Al₂RhMn (P4/mmm) by r2SCAN meta-GGA -> net magnetic moment 0.65 μB per atom
IrSrH₇ (P2₁2₁2₁) by r2SCAN+rVV10 -> volume 9.5 Å³ per atom
KI₂O₅F (Pc) by r2SCAN+rVV10 -> theoretical least direct gap 3.59 eV
HfCs₂BrCl₅ (Cm) by r2SCAN meta-GGA -> theoretical least direct gap 4.28 eV
PdRe₃ (P6₃/mmc) by isotropic Eliashberg theory in r2SCAN -> superconducting temperature by isotropic Eliashberg theory in r2SCAN 0.0 K
Li3Au(OH)2 (Pmmn) by r2SCAN+D4 -> holes' least distance to the next band, among the states near their edge 0.00 eV, hole mass in the lightest direction 0.18 mₑ, holes' distance to the next band at their edge 0.00 eV, ratio of the heaviest to the lightest hole mass within the layers 277.8, hole mass in the lightest direction within the layers 0.18 mₑ
PbFCl-type CaBrF (P4/nmm) by vdW-DF3-opt2 -> density 3.90 g/cm³, energy above competing phases -32 meV/atom
Ru3OsSi4 (Im-3m) by phonons alone in r2SCAN, at 300 K -> mean free path of electrons at 300 K in r2SCAN 43.2 nm
Rh₃LuB₂ (P6/mmm) by GGA-PBE -> formation energy -0.70 eV per atom
InBiCs₂Br₆ (R-3) by r2SCAN+rVV10 -> hole mass in the heaviest direction 0.15 mₑ, holes' distance to the next band at their edge 2.67 eV, electrons' least distance to the next band, among the states near their edge 0.00 eV, holes' least distance to the next band, among the states near their edge 2.57 eV, mean mass of the heavier carrier 0.40 mₑ
Ag₂BaSe₂ (I4/mmm) by r2SCAN+rVV10 -> formation energy -1.04 eV per atom
ScHgAgI₆ (P312) by HSE06 hybrid DFT -> theoretical band gap 1.83 eV